Simulation summary

Q: What does DFT (LDA) give for MgGeP2 in #43?
A: The volume is 21.5 Å³/atom.

Q: What does DFT-PBEsol give for FrNbF6 in #148?
A: The volume is 19.8 Å³/atom.